Computed values

transition-state theory on rev-vdW-DF2//r2SCAN+rVV10 run on amorphous SiO2 film surface with an areal OH density of 4.1/nm², reaction C6H4N3* + H* → benzotriazole at a full inhibitor layer of benzotriazole (bound by benzotriazole + OH* → C6H4N3* + H2O; 2.1 per nm²), 1.45 nm² cell (remark: r2SCAN+rVV10 missed its lab check on layers' densities and losses; one patch of a glass that a learned potential made; the saddle covers only part of the step; the slab has a lower form) finished: log10 of the site-normalized net reaction rate in s⁻¹ at 150 °C, with competing channels neglected = -12.1, log10 of the site-normalized net reaction rate in s⁻¹ at 250 °C, with competing channels neglected = -6.3, log10 of the site-normalized net reaction rate in s⁻¹ at 350 °C, with competing channels neglected = -2.4, log10 of the site-normalized net reaction rate in s⁻¹ at 450 °C, with competing channels neglected = 0.3
transition-state theory on rev-vdW-DF2//r2SCAN+rVV10 run on amorphous Si3N4 with 4.3 NH2 and 4.3 NH per nm², reaction N-H* + HfCl4 → N-HfCl3* + HCl at a full inhibitor layer of hexafluoroacetylacetone (enol) (bound by Hhfac + NH2* → C5HO2F6* + NH3; 1.7 per nm²), less one molecule per cell,, 1.16 nm² cell, gas at 10 Pa (remark: not checked against measurements; an unconfirmed saddle; its edge-sharing tetrahedra may be unusually reactive; one patch of a glass that a learned potential made; the slab has a lower form; with estimated vibrations) finished: log10 of the site-normalized net reaction rate in s⁻¹ at 150 °C, with competing channels neglected = -2.2, log10 of the site-normalized net reaction rate in s⁻¹ at 250 °C, with competing channels neglected = 0.7, log10 of the site-normalized net reaction rate in s⁻¹ at 350 °C, with competing channels neglected = 1.4
transition-state theory on rev-vdW-DF2//r2SCAN+rVV10 run on clean Cu(111) surface, reaction Ru(dmbd)(CO)3 → Ru(dmbd)(CO)2* + CO* (Ru(dmbd)(CO)3 = tricarbonyl(2,3-dimethylbutadiene)ruthenium) at a full inhibitor layer of 3-hexyne (bound by hexyne → C6H9* + ½ H2; 2.7 per nm²), less one molecule per cell,, 1.48 nm² cell, gas at 10 Pa (remark: not checked against measurements; from a constrained structure, not a true saddle; the inhibitors move aside, over an unknown barrier; the product can fall back, so it assumes a further step that takes 1 s; the top may be a constrained point on the way into the layer; with estimated vibrations) finished: log10 of the site-normalized net reaction rate in s⁻¹ at 150 °C, with competing channels neglected = -15.0, log10 of the site-normalized net reaction rate in s⁻¹ at 250 °C, with competing channels neglected = -15.3, log10 of the site-normalized net reaction rate in s⁻¹ at 350 °C, with competing channels neglected = -15.5
transition-state theory on rev-vdW-DF2//r2SCAN+rVV10 run on clean Mo(110) surface, reaction EtSH → C2H5S* + H* (EtSH = ethanethiol), 1.12 nm² cell, gas at 10 Pa (remark: this method missed its lab check on sticking probabilities; an upper limit; no saddle was found) finished: log10 of the site-normalized net reaction rate in s⁻¹ at 150 °C, with competing channels neglected = 4.5, log10 of the site-normalized net reaction rate in s⁻¹ at 250 °C, with competing channels neglected = 4.5, log10 of the site-normalized net reaction rate in s⁻¹ at 350 °C, with competing channels neglected = 4.4, log10 of the site-normalized net reaction rate in s⁻¹ at 450 °C, with competing channels neglected = 4.4
transition-state theory on optB88-vdW//r2SCAN+rVV10 run on bare TiN(100) slab, reaction [C5H4N]* + Ru(tmm)(CO)3 → [C5H4N]Ru(tmm)(CO)2* + CO (Ru(tmm)(CO)3 = tricarbonyl(trimethylenemethane)ruthenium) at a full inhibitor layer of pyridine (bound by pyridine → C5H4N* + ½ H2; 4.5 per nm²), 1.78 nm² cell, gas at 10 Pa (remark: not checked against measurements; from a constrained structure, not a true saddle; its electronic state is in doubt; the final products' energy is unknown; with estimated vibrations) finished: log10 of the site-normalized net reaction rate in s⁻¹ at 150 °C, with competing channels neglected = -77.4, log10 of the site-normalized net reaction rate in s⁻¹ at 250 °C, with competing channels neglected = -63.1, log10 of the site-normalized net reaction rate in s⁻¹ at 350 °C, with competing channels neglected = -53.3
transition-state theory on optB88-vdW//r2SCAN+rVV10 run on clean Ru(0001) surface, reaction CoCp2 → C10H9Co* + H* (by C-H scission; CoCp2 = bis(cyclopentadienyl)cobalt), 1.01 nm² cell, gas at 10 Pa (remark: r2SCAN+rVV10 missed its lab check on sticking probabilities; assumes that the H is carried off) finished: log10 of the site-normalized net reaction rate in s⁻¹ at 150 °C, with competing channels neglected = 4.3, log10 of the site-normalized net reaction rate in s⁻¹ at 250 °C, with competing channels neglected = 4.2, log10 of the site-normalized net reaction rate in s⁻¹ at 350 °C, with competing channels neglected = 4.2, log10 of the site-normalized net reaction rate in s⁻¹ at 450 °C, with competing channels neglected = 4.2
transition-state theory on r2SCAN+rVV10 run on amorphous Al2O3 film surface with an areal OH density of 7.2/nm², reaction O-H* + Mo(NtBu)2(NMe2)2 → O-Mo(NtBu)2(NMe2)* + HNMe2 (Mo(NtBu)2(NMe2)2 = bis(tert-butylimido)bis(dimethylamido)molybdenum) at a full inhibitor layer of aniline (bound by aniline + OH* → C6H6N* + H2O; 4.5 per nm²), 1.11 nm² cell, gas at 10 Pa (remark: not checked against measurements; a surface atom is drawn up, over an unknown barrier; crowded by its periodic images; from a constrained structure, not a true saddle; one patch of a glass that a learned potential made; the final products' energy is unknown; the slab has a lower form; with estimated vibrations) finished: log10 of the site-normalized net reaction rate in s⁻¹ at 150 °C, with competing channels neglected = -120.3, log10 of the site-normalized net reaction rate in s⁻¹ at 250 °C, with competing channels neglected = -98.4, log10 of the site-normalized net reaction rate in s⁻¹ at 350 °C, with competing channels neglected = -83.5
transition-state theory on r2SCAN+rVV10 run on Mo(CO)5* on a-Ta2O5 (4.7 OH/nm², formed via Mo(CO)6 → Mo(CO)5* + CO), reaction Mo(CO)5* + H2 → Mo(CO)5(H2) (which leaves the surface), 1.27 nm² cell, gas at 10 Pa (remark: not checked against measurements; one patch of a glass that a learned potential made; the slab has a lower form) finished: log10 of the site-normalized net reaction rate in s⁻¹ at 150 °C, with competing channels neglected = -3.6, log10 of the site-normalized net reaction rate in s⁻¹ at 250 °C, with competing channels neglected = -1.9, log10 of the site-normalized net reaction rate in s⁻¹ at 350 °C, with competing channels neglected = -0.8, log10 of the site-normalized net reaction rate in s⁻¹ at 450 °C, with competing channels neglected = 0.0
transition-state theory on r2SCAN+rVV10 run on amorphous HfO2 film surface with an areal OH density of 6.7/nm², reaction [C4H10O3P]H* + Ru(EtCp)2 → [C4H10O3P]Ru(EtCp)* + EtCpH (Ru(EtCp)2 = bis(ethylcyclopentadienyl)ruthenium) at a full inhibitor layer of butylphosphonic acid (bound by BuPO3H2 + OH* → PC4H10O3* + H2O; 3.3 per nm²), 1.19 nm² cell, gas at 10 Pa (remark: not checked against measurements; from a constrained structure, not a true saddle; one patch of a glass that a learned potential made; with estimated vibrations) finished: log10 of the site-normalized net reaction rate in s⁻¹ at 150 °C, with competing channels neglected = -25.9, log10 of the site-normalized net reaction rate in s⁻¹ at 250 °C, with competing channels neglected = -21.3, log10 of the site-normalized net reaction rate in s⁻¹ at 350 °C, with competing channels neglected = -18.2
transition-state theory on rev-vdW-DF2//r2SCAN+rVV10 run on clean W(110) surface, reaction [C2H5O]* + Mo(CO)6 → [C2H5O]Mo(CO)5* + CO at a full inhibitor layer of ethanol (bound by EtOH → C2H5O* + ½ H2; 6.7 per nm²), less one molecule per cell,, 1.48 nm² cell, gas at 10 Pa (remark: not checked against measurements; from a constrained structure, not a true saddle; the final products' energy is unknown; the reference layer relaxed to a lower form; with estimated vibrations) finished: log10 of the site-normalized net reaction rate in s⁻¹ at 150 °C, with competing channels neglected = -47.9, log10 of the site-normalized net reaction rate in s⁻¹ at 250 °C, with competing channels neglected = -39.3, log10 of the site-normalized net reaction rate in s⁻¹ at 350 °C, with competing channels neglected = -33.4
transition-state theory on rev-vdW-DF2//r2SCAN+rVV10 run on amorphous WO3 with 4.1 OH per nm² (a model of tungsten's native oxide), reaction O-H* + HfCl4 → O-HfCl3* + HCl at a full inhibitor layer of bis(dimethylamino)dimethylsilane (bound by SiMe2(NMe2)2 + 2 H* → SiC4H13N* + C2H7N; 2.0 per nm²), less one molecule per cell,, 1.46 nm² cell, gas at 10 Pa (remark: not checked against measurements; an unconfirmed saddle; one patch of a glass that a learned potential made; with estimated vibrations) finished: log10 of the site-normalized net reaction rate in s⁻¹ at 150 °C, with competing channels neglected = 4.2, log10 of the site-normalized net reaction rate in s⁻¹ at 250 °C, with competing channels neglected = 4.1, log10 of the site-normalized net reaction rate in s⁻¹ at 350 °C, with competing channels neglected = 4.1
transition-state theory on ωB97M-V//r2SCAN+rVV10 run on amorphous MoO3 with 4.1 OH per nm² (a model of molybdenum's native oxide), reaction [C4H9O3P]H* + HfCl4 → [C4H9O3P]HfCl3* + HCl at a full inhibitor layer of butylphosphonic acid (bound by BuPO3H2 + OH* → PC4H10O3* + H2O; 3.4 per nm²), 1.46 nm² cell, gas at 10 Pa (remark: not checked against measurements; a chelated product may be lower; a structure isn't fully relaxed; from a constrained structure, not a true saddle; one patch of a glass that a learned potential made; with estimated vibrations) finished: log10 of the site-normalized net reaction rate in s⁻¹ at 150 °C, with competing channels neglected = 4.2, log10 of the site-normalized net reaction rate in s⁻¹ at 250 °C, with competing channels neglected = 4.1, log10 of the site-normalized net reaction rate in s⁻¹ at 350 °C, with competing channels neglected = 4.1
transition-state theory on HSE06-D3(BJ)//r2SCAN+rVV10 run on AlN(0001) with 75% of the surface Al atoms bearing NH2 and 25% bearing NH3, reaction N-H* + Hf(MeCp)2Me(OMe) → N-Hf(MeCp)2(OMe)* + CH4 (Hf(MeCp)2Me(OMe) = methoxo(methyl)bis(methylcyclopentadienyl)hafnium), 1.00 nm² cell, gas at 10 Pa (remark: r2SCAN+rVV10 missed its lab check on sticking probabilities; an approximate top, which may be no true saddle; the polar slab has an unscreened field; the saddle may be that of another motion) finished: log10 of the site-normalized net reaction rate in s⁻¹ at 150 °C, with competing channels neglected = -19.2, log10 of the site-normalized net reaction rate in s⁻¹ at 250 °C, with competing channels neglected = -16.1, log10 of the site-normalized net reaction rate in s⁻¹ at 350 °C, with competing channels neglected = -13.9, log10 of the site-normalized net reaction rate in s⁻¹ at 450 °C, with competing channels neglected = -12.4
transition-state theory on HSE06-D3(BJ)//r2SCAN+rVV10 run on La2O3(0001) (hexagonal, hydroxylated, 10.0 OH/nm²), reaction SiMe3(NMe2) → SiMe3* + NMe2* (with further changes of bonds; SiMe3(NMe2) = (dimethylamino)trimethylsilane), 1.20 nm² cell, gas at 10 Pa (remark: r2SCAN+rVV10 missed its lab check on sticking probabilities; other bonds change too; the slab has a lower form; the surface has many forms, and lower ones may exist; with estimated vibrations) finished: log10 of the site-normalized net reaction rate in s⁻¹ at 150 °C, with competing channels neglected = -5.0, log10 of the site-normalized net reaction rate in s⁻¹ at 250 °C, with competing channels neglected = -4.7, log10 of the site-normalized net reaction rate in s⁻¹ at 350 °C, with competing channels neglected = -4.5, log10 of the site-normalized net reaction rate in s⁻¹ at 450 °C, with competing channels neglected = -4.3
transition-state theory on optB88-vdW//r2SCAN+rVV10 run on hydroxylated monoclinic ZrO2(-111), with 4.5 bridging OH per nm², reaction O-H* + Hf(NMe2)4 → O-Hf(NMe2)3* + HNMe2 (Hf(NMe2)4 = tetrakis(dimethylamido)hafnium) at a full inhibitor layer of butanal (bound by butanal + H* → C4H9O*; 3.0 per nm²), less one molecule per cell,, 1.33 nm² cell, gas at 10 Pa (remark: not checked against measurements; an unconfirmed saddle; the separated products may be too high; with estimated vibrations) finished: log10 of the site-normalized net reaction rate in s⁻¹ at 150 °C, with competing channels neglected = 4.1, log10 of the site-normalized net reaction rate in s⁻¹ at 250 °C, with competing channels neglected = 4.1, log10 of the site-normalized net reaction rate in s⁻¹ at 350 °C, with competing channels neglected = 3.3